Computed values

| Formula | System | Theory | Remark | Thermodynamic threshold energy at 0 K [eV] |
|---|---|---|---|---|
| electron-impact ion-pair formation from gas-phase CoFCl giving CoF⁺ and Cl⁻ | - | B2GP-PLYP-D3(BJ)//ωB97X-D3(BJ) | not checked against measurements | 9.42 |
| ion-pair dissociation of gaseous Re(OH) into Re⁺ and OH⁻ by electron impact | - | PBE0-D3(BJ)//ωB97X-D3(BJ) | not checked against measurements; includes a large, rough spin-orbit shift | 9.52 |
| the gas-phase dissociative electron attachment e⁻ + W(C2H4)(CO)5 → W(C2H4)(CO)4⁻ + CO | - | PBE0-D3(BJ)//ωB97X-D3(BJ) | not checked against measurements | -0.08 |
| gas-phase dissociative electron attachment e⁻ + BF3(SMe2) → BF2(SMe2) + F⁻ | - | CCSD(T)//ωB97X-D3(BJ) | not checked against measurements | 3.88 |
| dissociative ionization of gaseous (SiH$_{3}$)$_{2}$O into SiH$_{2}$(OSiH$_{3}$) + H⁺ + 2 e⁻ by electron impact | - | r²SCAN-D4//ωB97X-D3(BJ) | not checked against measurements | 17.35 |
| the gas-phase dissociative ionization e⁻ + PtOF2 → PtOF⁺ + F + 2 e⁻ | - | PBE0-D3(BJ)//ωB97X-D3(BJ) | not checked against measurements | 13.53 |
| gas-phase electron-impact dissociative ionization e + MoOS$_{2}$ → MoOS⁺ + S + 2e | - | r²SCAN-D4//ωB97X-D3(BJ) | not checked against measurements | 12.71 |
| gas-phase dissociative electron attachment e⁻ + SbMe2(NCO) → SbMe2 + NCO⁻ | - | PBE0-D3(BJ)//ωB97X-D3(BJ) | not checked against measurements | 0.08 |
| the gas-phase dissociative ionization e⁻ + PtO(OH) → PtO⁺ + OH + 2 e⁻ | - | B2GP-PLYP-D3(BJ)//ωB97X-D3(BJ) | not checked against measurements; spin-contaminated | 13.30 |
| electron-impact ion-pair formation from gas-phase SnHBr$_{2}$ giving SnHBr⁺ and Br⁻ | - | CCSD(T)//ωB97X-D3(BJ) | not checked against measurements | 7.59 |
| the gas-phase dissociative ionization e⁻ + CuCp → Cu + Cp⁺ + 2 e⁻ | - | ωB97M-V//ωB97X-D3(BJ) | not checked against measurements | 10.70 |
| gas-phase dissociative electron attachment e⁻ + MoCl4(NCMe) → MoCl3(NCMe) + Cl⁻ | NCMe: acetonitrile | B2GP-PLYP-D3(BJ)//ωB97X-D3(BJ) | not checked against measurements | 0.03 |
| neutral loss of OAc on electron ionization of gaseous RhH(OAc)$_{2}$ (products: RhH(OAc)⁺ + OAc + 2 e⁻) | - | B2GP-PLYP-D3(BJ)//ωB97X-D3(BJ) | not checked against measurements | 11.98 |
| gas-phase dissociative ionization e⁻ + ZrF4(NMe3) → ZrF3(NMe3)⁺ + F + 2 e⁻ | - | ωB97M-V//ωB97X-D3(BJ) | not checked against measurements | 12.31 |
| gas-phase dissociative ionization e⁻ + HfCp2(OMe)2 → HfCp2(OMe) + OCH3⁺ (rearranged) + 2 e⁻ | - | PBE0-D3(BJ)//ωB97X-D3(BJ) | not checked against measurements | 11.44 |
| neutral loss of OH on electron ionization of gaseous Si(OH)$_{2}$ (products: Si(OH)⁺ + OH + 2 e⁻) | - | B2GP-PLYP-D3(BJ)//ωB97X-D3(BJ) | not checked against measurements | 11.90 |
| e + SiH(C2H3) → SiH⁻ + C$_{2}$H$_{3}$ (dissociative attachment, gas phase) | - | CCSD(T)//ωB97X-D3(BJ) | not checked against measurements | 2.35 |
| gas-phase dissociative ionization e⁻ + TiCpF3 → TiCpF2⁺ + F + 2 e⁻ | - | r²SCAN-D4//ωB97X-D3(BJ) | not checked against measurements | 13.14 |
| the gas-phase dissociative ionization e⁻ + Zr(SiH3)Cl3 → Zr(SiH3)Cl2⁺ (rearranged) + Cl + 2 e⁻ | - | ωB97M-V//ωB97X-D3(BJ) | not checked against measurements | 12.17 |
| gas-phase dissociative electron attachment e⁻ + ZrF4(PMe3) → ZrF4⁻ + PMe3 | - | r²SCAN-D4//ωB97X-D3(BJ) | not checked against measurements | 0.28 |
| the gas-phase ion-pair formation e⁻ + PI3 → PI2⁺ + I⁻ + e⁻ | - | B2GP-PLYP-D3(BJ)//ωB97X-D3(BJ) | not checked against measurements | 7.00 |
| the gas-phase dissociative ionization e⁻ + GeMe3(NSi2H6) → GeMe3 + NSi2H6⁺ (rearranged) + 2 e⁻ | - | B2GP-PLYP-D3(BJ)//ωB97X-D3(BJ) | not checked against measurements | 9.99 |
| gas-phase electron-impact dissociative ionization e + SiCl(NCO) → Si(NCO)⁺ + Cl + 2e | - | B2GP-PLYP-D3(BJ)//ωB97X-D3(BJ) | not checked against measurements | 11.25 |
| gas-phase DEA reaction e⁻ + CuS → Cu + S⁻ | - | ωB97M-V//ωB97X-D3(BJ) | not checked against measurements | 0.83 |